We ran BEEF-vdW on rescaled rev-vdW-DF2 geometries on Ge in place of one Co atom 2.1 Å below the Al/Co-terminated CoAl(110) surface (remark: the same calculation in rev-vdW-DF2 missed its lab check on pure metals; metastable, as a structure with a displaced host atom lies over 1 eV lower) and found that its substitution energy (Ge taken from solid Ge, Co returned to ferromagnetic solid Co) is 1.80 eV and its segregation energy (from the like site 4.1 Å deep, negative if this site is favored) is -0.94 eV.